First-principles data

An O atom (bonded to 1 In and 3 Zn; 3.73 Å from the defect) at an O vacancy (charge 0; the missing O was bonded to 1 In and 3 Zn; nearest metals In at 1.6 Å, Zn at 1.8 Å, Zn at 2.3 Å, Zn at 2.4 Å and Ga at 3.6 Å) in In-Ga-Zn oxide (amorphous, 1:1:2 metal atomic ratio) was studied in r2SCAN (remark: not checked against measurements; a learned potential made the glass; with the core hole its sign may differ), where its ΔE_B(O 1s, initial state) with respect to the pristine-film O average equals 0.22 eV and its initial-state O 1s core-level shift (CLS) from the same atom's binding energy in the pristine structure equals 0.19 eV. Within B2GP-PLYP-D3(BJ)//ωB97X-D3(BJ), the gas-phase dissociation TiCl(NH2)2 → TiCl(NH2) + NH2 (remark: not checked against measurements) is found to have a bond dissociation energy at 0 K of 4.03 eV. An O atom (bonded to 1 In, 1 Ga and 1 Zn; 3.01 Å from the defect) at interstitial H (charge -1; as H on metal; nearest metals Zn at 1.7 Å, Zn at 1.8 Å, Zn at 3.5 Å, Ga at 3.6 Å and In at 3.7 Å) in InGaZnO4 in a low-density amorphous state at 5.24 g/cm³ was studied in r2SCAN (remark: not checked against measurements; a learned potential made the glass; usually not the lowest form at this charge; includes a lasting rearrangement of the glass; without the cell's charged background, about 0.2 eV higher per unit of positive charge; with the core hole its sign may differ), where its ΔE_B(O 1s, initial state) with respect to the pristine-film O average equals -0.39 eV and its initial-state O 1s core-level shift (CLS) from the same atom's binding energy in the pristine structure equals -0.42 eV. an unsupported 8-cation-layer HfO2 (110) slab cleaved from the tetragonal P42/nmc phase (indices w.r.t. 3.6×3.6×5.2 Å cell, O swapped for 2 F on both sides, 2× per side per 26 Å²) was studied in r²SCAN+rVV10 (remark: not checked against measurements; it may have no barrier to the lower form; only metastable), where its average M–F_2c bond length at the lower-vacuum-level surface equals 2.10 angstrom, its average Bader charge of 2-fold cation-coordinated fluorine at the lower-vacuum-level surface equals -0.74 e, its average M–O_3c bond length at the lower-vacuum-level surface equals 2.09 angstrom and its average Bader charge of 3-fold cation-coordinated oxygen at the lower-vacuum-level surface equals -1.32 e. Within PBEsol, polar orthorhombic (Pca21) HfO2 with In on 3.12% of the cation sites and Nb on 3.12% of the cation sites (stress-free, one quasi-random Hf30InNbO64 cell, uniform polarization reversal with oxygen crossing the cation planes, through Pbcm) (remark: the same calculation in r2SCAN+rVV10 missed its lab check; real films switch at far lower fields) is found to have a forward intrinsic coercive field (maximum-slope estimate from the switching path) of 19.3 MV/cm and an intrinsic E_c from the steepest slope of the path (backward) of 20.5 MV/cm. the Sr-In compound SrIn3 [P6_3/mmc] (r2SCAN-relaxed structure) was studied in HSE06, where its average carrier speed at the Fermi level equals 8.20 ×10⁵ m/s. Si substituting for P at an intrinsic stacking fault (ISF) on (111) in gallium(III) phosphide (GaP) [F-43m] (defect charge of -1) was studied in r²SCAN (VASP) (remark: not checked against measurements; uncertain by about 0.005 eV from the potential step across the fault), where its dopant segregation energy at the site closest to the fault plane, taken from the side of the polar fault with the lower dopant energy, negative values meaning segregation is favored equals 0.005 eV and its dopant segregation energy at the most favorable site near the fault, taken from the side of the polar fault with the lower dopant energy, negative values meaning segregation is favored equals -0.002 eV. Within r²SCAN+rVV10//rev-vdW-DF2, the Ni-terminated (100) surface of δ-phase Ni2Si with adsorbed N atoms (lattice axes b < a < c) (1.05 nm² surface supercell) (remark: not checked against measurements) is found to have a mean energy of formation per adsorbate from N2(g) at 1.0 per nm² of -0.08 eV and a mean energy of formation per adsorbate from N2(g) at 3.8 per nm² of 0.04 eV.